We ran r2SCAN meta-GGA on the 12 O atoms (those within 4 Å of the defect) at an O vacancy (charge 0; the missing O was bonded to 4 Ga; nearest metals Ga at 1.5 Å, Ga at 1.8 Å, Ga at 2.3 Å, Ga at 2.3 Å and Ga at 3.4 Å) in amorphous-phase Ga2O3 (remark: not checked against measurements; a learned potential made the glass) and found that its average initial-state O 1s core-level binding energy shift relative to the same atoms in the defect-free structure is 0.02 eV. When the 7 O atoms (those within 4 Å of the defect) at an O vacancy (charge +2; the missing O was bonded to 2 In and 2 Zn; nearest metals Zn at 2.3 Å, Zn at 3.1 Å, In at 3.1 Å and In at 3.2 Å) in reduced-density amorphous InGaZnO4 (ρ = 5.24 g cm⁻³) is calculated with r2SCAN meta-GGA (remark: not checked against measurements; a learned potential made the glass; without the cell's charged background, about 0.2 eV higher per unit of positive charge), the average initial-state O 1s core-level binding energy shift relative to the same atoms in the defect-free structure is -0.33 eV. We ran r2SCAN meta-GGA on the 12 O atoms (those within 4 Å of the defect) at an O vacancy holding one H (charge -1; as H on metal; the missing O was bonded to 2 In and 2 Zn; nearest metals Zn at 1.5 Å, Zn at 2.1 Å, In at 2.5 Å, In at 2.5 Å and In at 2.9 Å) in amorphous In-Ga-Zn oxide (In:Ga:Zn = 2:1:1) (remark: not checked against measurements; a learned potential made the glass; it may ionize in a larger cell; metals trap two of the electrons, and in HSE06 such forms are almost never as stable as charge +1; includes a lasting rearrangement of the glass; without the cell's charged background, about 0.2 eV higher per unit of positive charge) and found that its average initial-state O 1s core-level binding energy shift relative to the same atoms in the defect-free structure is 0.06 eV. When the 90 O atoms in amorphous 2:1:3 indium-gallium-zinc oxide (defect-free, quenched sample 1) is calculated with r2SCAN meta-GGA (remark: not checked against measurements; a learned potential made the glass), the average initial-state O 1s binding energy shift of the 3 atoms coordinated by 1 In, 2 Ga and 1 Zn relative to the overall O average is 0.40 eV, the average initial-state O 1s binding energy shift of the 7 atoms coordinated by 1 In, 1 Ga and 1 Zn relative to the overall O average is -0.11 eV, the average initial-state O 1s binding energy shift of the 9 atoms coordinated by 1 In, 1 Ga and 2 Zn relative to the overall O average is 0.09 eV and the average initial-state O 1s binding energy shift of the 14 atoms bonded to 1 In and 3 Zn, relative to the average over all O atoms is -0.12 eV. We ran r2SCAN meta-GGA on the 12 non-hydroxyl O atoms (those within 4 Å of the defect) at interstitial H (charge -1; as a hydroxyl; nearest metals Ga at 2.4 Å, Zn at 2.5 Å, Zn at 2.5 Å, Zn at 2.6 Å and Zn at 3.0 Å) in non-crystalline Ga-Zn oxide of metal composition Ga:Zn = 1:5 (remark: not checked against measurements; a learned potential made the glass; it may ionize in a larger cell; metals trap two of the electrons, and in HSE06 such forms are almost never as stable as charge +1; includes a lasting rearrangement of the glass; without the cell's charged background, about 0.2 eV higher per unit of positive charge) and found that its average initial-state O 1s core-level binding energy shift relative to the same atoms in the defect-free structure is -0.01 eV. We ran PBEsol on HSE06 geometries on the model's 9 O atoms bonded to two Hf and one Si in the amorphous HfO2 in a stack of (001) silicon with HfO2 over a nitrogen-containing SiO2 interlayer (remark: atoms' shifts narrowly missed their lab check; one small model of the interface; includes this model's interface dipole) and found that its average initial-state O 1s core-level shift relative to the mean binding energy inside the amorphous SiO2 on the top surface of the channel is 0.39 eV, its minimum initial-state ΔBE(O 1s) vs. the interior average of the amorphous SiO2 on top of the channel is 0.05 eV and its O 1s initial-state CLS, maximum (ref. mean line inside a-SiO2 on top channel face) is 1.12 eV. When the 18 O atoms (those within 4 Å of the defect) at an O vacancy holding two H (charge 0; as two H on metals; the missing O was bonded to 4 In; nearest metals In at 2.1 Å, In at 2.2 Å, In at 2.6 Å, In at 2.6 Å and In at 3.3 Å) in amorphous 4:2:3 indium-gallium-zinc oxide is calculated with r2SCAN meta-GGA (remark: not checked against measurements; a learned potential made the glass), the average initial-state O 1s core-level binding energy shift relative to the same atoms in the defect-free structure is 0.05 eV. We ran r2SCAN meta-GGA on the 12 O atoms (those within 4 Å of the defect) at an O vacancy holding one H (charge +1; as H on metal; the missing O was bonded to 2 In and 1 Ga; nearest metals Ga at 1.6 Å, In at 2.2 Å, In at 2.6 Å, In at 3.2 Å and In at 3.6 Å) in amorphous 3:1:1 indium-gallium-zinc oxide (remark: not checked against measurements; a learned potential made the glass; without the cell's charged background, about 0.2 eV higher per unit of positive charge) and found that its average initial-state O 1s core-level binding energy shift relative to the same atoms in the defect-free structure is 0.13 eV. When the 12 non-hydroxyl O atoms (those within 4 Å of the defect) at interstitial H (charge -1; as a hydroxyl; nearest metals Zn at 2.5 Å, In at 2.6 Å, In at 2.6 Å, Zn at 2.9 Å and Ga at 3.0 Å) in amorphous 2:2:1 indium-gallium-zinc oxide is calculated with r2SCAN meta-GGA (remark: not checked against measurements; a learned potential made the glass; metals trap two of the electrons, and in HSE06 such forms are almost never as stable as charge +1; includes a lasting rearrangement of the glass; without the cell's charged background, about 0.2 eV higher per unit of positive charge), the average initial-state O 1s core-level binding energy shift relative to the same atoms in the defect-free structure is -0.08 eV. When the model's 4 O atoms bonded to two Zn, one Ga and one In in the amorphous In3GaZn2O8 in a stack of amorphous Al2O3 on amorphous In3GaZn2O8 is calculated with PBEsol on HSE06 geometries (remark: atoms' shifts narrowly missed their lab check; one small model of the interface), the mean initial-state O 1s binding energy shift relative to the average in the amorphous In3GaZn2O8 interior is 0.41 eV, the lowest initial-state O 1s BE shift with respect to the average line position inside the a-In3GaZn2O8 is -0.01 eV and the max. initial-state O 1s BE shift (vs. mean BE inside the a-In3GaZn2O8) is 0.66 eV. When the 12 non-hydroxyl O atoms (those within 4 Å of the defect) at interstitial H (charge +1; as a hydroxyl; nearest metals In at 2.5 Å, In at 2.7 Å, Zn at 2.7 Å, In at 2.9 Å and In at 3.1 Å) in amorphous 10:1:1 indium-gallium-zinc oxide is calculated with r2SCAN meta-GGA (remark: not checked against measurements; a learned potential made the glass; without the cell's charged background, about 0.2 eV higher per unit of positive charge), the average initial-state O 1s core-level binding energy shift relative to the same atoms in the defect-free structure is 0.15 eV. We ran r2SCAN meta-GGA on the 12 O atoms (those within 4 Å of the defect) at an O vacancy (charge 0; the missing O was bonded to 2 In and 2 Zn; nearest metals Zn at 1.7 Å, In at 2.2 Å, In at 2.6 Å, Zn at 3.0 Å and Ga at 3.1 Å) in amorphous 1:1:2 indium-gallium-zinc oxide (remark: not checked against measurements; a learned potential made the glass) and found that its average initial-state O 1s core-level binding energy shift relative to the same atoms in the defect-free structure is 0.03 eV. We ran r2SCAN meta-GGA on the 11 non-hydroxyl O atoms (those within 4 Å of the defect) at interstitial H (charge +1; as a hydroxyl; nearest metals Ga at 2.5 Å, Ga at 2.6 Å, In at 2.7 Å, In at 3.0 Å and In at 3.0 Å) in amorphous In-Ga oxide (In:Ga = 1:1) (remark: not checked against measurements; a learned potential made the glass; without the cell's charged background, about 0.2 eV higher per unit of positive charge) and found that its average initial-state O 1s core-level binding energy shift relative to the same atoms in the defect-free structure is 0.19 eV. We ran r2SCAN meta-GGA on the 12 non-hydroxyl O atoms (those within 4 Å of the defect) at interstitial H (charge +1; as a hydroxyl; nearest metals Zn at 2.5 Å, Zn at 2.5 Å, In at 2.6 Å, Zn at 2.7 Å and In at 2.7 Å) in amorphous 1:1:4 indium-gallium-zinc oxide (remark: not checked against measurements; a learned potential made the glass; includes a lasting rearrangement of the glass; without the cell's charged background, about 0.2 eV higher per unit of positive charge) and found that its average initial-state O 1s core-level binding energy shift relative to the same atoms in the defect-free structure is 0.06 eV. We ran r2SCAN meta-GGA on the 11 O atoms (those within 4 Å of the defect) at interstitial H (charge -1; as H on metal; nearest metals Zn at 1.7 Å, Ga at 1.7 Å, Zn at 2.3 Å, Zn at 2.7 Å and Ga at 3.1 Å) in amorphous 4:1:1 indium-gallium-zinc oxide (remark: not checked against measurements; a learned potential made the glass; usually not the lowest form at this charge; without the cell's charged background, about 0.2 eV higher per unit of positive charge) and found that its average initial-state O 1s core-level binding energy shift relative to the same atoms in the defect-free structure is -0.09 eV. When the 11 O atoms (those within 4 Å of the defect) at an O vacancy holding one H (charge +1; as H on metal; the missing O was bonded to 2 In and 1 Ga; nearest metals Ga at 1.8 Å, In at 2.2 Å, In at 2.4 Å, Ga at 3.4 Å and Zn at 3.5 Å) in amorphous In-Ga-Zn oxide (In:Ga:Zn = 3:1:2) is calculated with r2SCAN meta-GGA (remark: not checked against measurements; a learned potential made the glass; without the cell's charged background, about 0.2 eV higher per unit of positive charge), the average initial-state O 1s core-level binding energy shift relative to the same atoms in the defect-free structure is 0.13 eV. We ran r2SCAN meta-GGA on the 16 O atoms (those within 4 Å of the defect) at an O vacancy holding one H (charge -1; as H on metal; the missing O was bonded to 1 Ga and 3 Zn; nearest metals Zn at 1.4 Å, Zn at 1.4 Å, Zn at 1.6 Å, Zn at 3.4 Å and Zn at 3.4 Å) in amorphous 1:3:6 indium-gallium-zinc oxide (remark: not checked against measurements; a learned potential made the glass; metals trap two of the electrons, and in HSE06 such forms are almost never as stable as charge +1; without the cell's charged background, about 0.2 eV higher per unit of positive charge) and found that its average initial-state O 1s core-level binding energy shift relative to the same atoms in the defect-free structure is -0.15 eV. We ran r2SCAN meta-GGA on the 11 non-hydroxyl O atoms (those within 4 Å of the defect) at interstitial H (charge +1; as a hydroxyl; nearest metals In at 2.5 Å, In at 2.6 Å, In at 2.9 Å, In at 3.2 Å and Zn at 3.2 Å) in non-crystalline In-Zn oxide of metal composition In:Zn = 1:1 (remark: not checked against measurements; a learned potential made the glass; includes a lasting rearrangement of the glass; without the cell's charged background, about 0.2 eV higher per unit of positive charge) and found that its average initial-state O 1s core-level binding energy shift relative to the same atoms in the defect-free structure is -0.03 eV. When the model's 2 O atoms bonded to two Al in the amorphous Al2SiO5 in a stack of Al2SiO5 layer on the (0001) surface of GaN is calculated with PBEsol on HSE06 geometries (remark: atoms' shifts narrowly missed their lab check; one small model of the interface), the mean initial-state O 1s binding energy shift relative to the average in the amorphous Al2SiO5 interior is -1.31 eV, the lowest initial-state O 1s BE shift with respect to the average line position inside the a-Al2SiO5 is -1.33 eV and the max. initial-state O 1s BE shift (vs. mean BE inside the a-Al2SiO5) is -1.30 eV. When the 12 O atoms (those within 4 Å of the defect) at an O vacancy (charge 0; the missing O was bonded to 3 In and 1 Zn; nearest metals In at 2.0 Å, In at 2.0 Å, In at 2.7 Å, Zn at 2.7 Å and Zn at 2.9 Å) in non-crystalline In-Zn oxide of metal composition In:Zn = 1:3 is calculated with r2SCAN meta-GGA (remark: not checked against measurements; a learned potential made the glass; it may ionize in a larger cell), the average initial-state O 1s core-level binding energy shift relative to the same atoms in the defect-free structure is 0.04 eV. We ran r2SCAN meta-GGA on the 14 non-hydroxyl O atoms (those within 4 Å of the defect) at interstitial H (charge -1; as a hydroxyl; nearest metals Ga at 2.4 Å, In at 2.6 Å, In at 2.6 Å, Ga at 2.8 Å and In at 2.9 Å) in non-crystalline In-Ga oxide of metal composition In:Ga = 2:1 (remark: not checked against measurements; a learned potential made the glass; metals trap two of the electrons, and in HSE06 such forms are almost never as stable as charge +1; without the cell's charged background, about 0.2 eV higher per unit of positive charge) and found that its average initial-state O 1s core-level binding energy shift relative to the same atoms in the defect-free structure is 0.10 eV. When the model's 62 O atoms bonded to two Ge in the amorphous GeO2 in a stack of GeO2 on (001) germanium is calculated with PBEsol on HSE06 geometries (remark: atoms' shifts narrowly missed their lab check; one small model of the interface), the mean initial-state O 1s binding energy shift relative to the average in the amorphous GeO2 interior is -0.01 eV, the lowest initial-state O 1s BE shift with respect to the average line position inside the a-GeO2 is -0.34 eV and the max. initial-state O 1s BE shift (vs. mean BE inside the a-GeO2) is 0.33 eV. We ran r2SCAN meta-GGA on the 12 O atoms (those within 4 Å of the defect) at interstitial H (charge -1; as H on metal; nearest metals Zn at 1.8 Å, In at 1.9 Å, Zn at 2.4 Å, In at 3.3 Å and Zn at 3.4 Å) in amorphous 2:1:2 indium-gallium-zinc oxide (remark: not checked against measurements; a learned potential made the glass; usually not the lowest form at this charge; without the cell's charged background, about 0.2 eV higher per unit of positive charge) and found that its average initial-state O 1s core-level binding energy shift relative to the same atoms in the defect-free structure is -0.14 eV. When the 12 O atoms (those within 4 Å of the defect) at an O vacancy (charge +2; the missing O was bonded to 1 In and 2 Ga; nearest metals Ga at 2.2 Å, In at 2.3 Å, Ga at 2.4 Å, Ga at 3.4 Å and Zn at 3.5 Å) in amorphous 2:3:1 indium-gallium-zinc oxide is calculated with r2SCAN meta-GGA (remark: not checked against measurements; a learned potential made the glass; without the cell's charged background, about 0.2 eV higher per unit of positive charge), the average initial-state O 1s core-level binding energy shift relative to the same atoms in the defect-free structure is 0.35 eV. When the model's 48 O atoms bonded to four Zn in the ZnO in a stack of amorphous Al2O3 on ZnO(11-20) is calculated with PBEsol on HSE06 geometries (remark: atoms' shifts narrowly missed their lab check; one small model of the interface), the average initial-state oxygen 1s core-level binding energy shift with respect to the mean line position within the ZnO is -0.01 eV, the lowest initial-state shift ΔEB of the O 1s level relative to its mean in the interior of the ZnO is -0.24 eV and the highest initial-state O 1s core-level shift with respect to the mean in the ZnO interior is 0.08 eV. We ran r2SCAN meta-GGA on the 12 O atoms (those within 4 Å of the defect) at an O vacancy (charge +2; the missing O was bonded to 4 In; nearest metals In at 2.1 Å, In at 2.2 Å, In at 2.4 Å, In at 2.8 Å and Zn at 3.0 Å) in amorphous In-Zn oxide (In:Zn = 1:2) (remark: not checked against measurements; a learned potential made the glass; includes a lasting rearrangement of the glass; without the cell's charged background, about 0.2 eV higher per unit of positive charge) and found that its average initial-state O 1s core-level binding energy shift relative to the same atoms in the defect-free structure is 0.17 eV. We ran r2SCAN meta-GGA on the 12 non-hydroxyl O atoms (those within 4 Å of the defect) at interstitial H (charge +1; as a hydroxyl; nearest metals In at 2.7 Å, In at 2.8 Å, In at 2.8 Å, In at 3.0 Å and In at 3.0 Å) in amorphous In-Ga oxide (In:Ga = 3:1) (remark: not checked against measurements; a learned potential made the glass; includes a lasting rearrangement of the glass; without the cell's charged background, about 0.2 eV higher per unit of positive charge) and found that its average initial-state O 1s core-level binding energy shift relative to the same atoms in the defect-free structure is 0.10 eV. We ran PBEsol on HSE06 geometries on the model's 4 O atoms bonded to three Al and one Ga in the amorphous Al2O3 in a stack of amorphous Al2O3 on β-Ga2O3(-201) (remark: atoms' shifts narrowly missed their lab check; one small model of the interface; the glass has partly ordered; includes this model's interface dipole) and found that its mean initial-state O 1s binding-energy shift (relative to the mean line inside the β-Ga2O3) is -0.22 eV, its lowest initial-state O 1s binding-energy shift (relative to the mean line inside the β-Ga2O3) is -0.48 eV and its highest initial-state O 1s binding-energy shift (relative to the mean line inside the β-Ga2O3) is -0.05 eV. We ran r2SCAN meta-GGA on the 12 O atoms (those within 4 Å of the defect) at an O vacancy holding one H (charge -1; as H on metal; the missing O was bonded to 2 In and 2 Zn; nearest metals Zn at 1.9 Å, In at 2.1 Å, In at 2.1 Å, Zn at 2.5 Å and In at 3.2 Å) in amorphous 5:1:6 indium-gallium-zinc oxide (remark: not checked against measurements; a learned potential made the glass; it may ionize in a larger cell; metals trap two of the electrons, and in HSE06 such forms are almost never as stable as charge +1; without the cell's charged background, about 0.2 eV higher per unit of positive charge) and found that its average initial-state O 1s core-level binding energy shift relative to the same atoms in the defect-free structure is -0.01 eV. We ran PBEsol on r2SCAN geometries on the model's 70 O atoms bonded to two Hf and two Zr in the orthorhombic Hf0.5Zr0.5O2 in a stack of o-Hf0.5Zr0.5O2 layer with a TiN(111) electrode on each side (remark: atoms' shifts narrowly missed their lab check; one small model of the interface; the stack's own moments are left out; the shift's zero is unsure by a few tenths of an eV) and found that its mean initial-state O 1s binding-energy shift (relative to the mean line 3 to 5.5 Å from the metal in the orthorhombic Hf0.5Zr0.5O2) is 0.07 eV, its lowest initial-state O 1s binding-energy shift (relative to the mean line 3 to 5.5 Å from the metal in the orthorhombic Hf0.5Zr0.5O2) is -0.22 eV and its highest initial-state O 1s binding-energy shift (relative to the mean line 3 to 5.5 Å from the metal in the orthorhombic Hf0.5Zr0.5O2) is 0.47 eV. We ran PBEsol on HSE06+D3(BJ) geometries on the model's 16 O atoms bonded to four Al in the amorphous Al2O3 in a stack of amorphous Al2O3 film on a monolayer of WSe2 (remark: atoms' shifts narrowly missed their lab check; one small model of the interface) and found that its mean initial-state O 1s binding energy shift relative to the average in the amorphous Al2O3 interior is 0.20 eV, its lowest initial-state O 1s BE shift with respect to the average line position inside the a-Al2O3 is -0.43 eV and its max. initial-state O 1s BE shift (vs. mean BE inside the a-Al2O3) is 0.84 eV.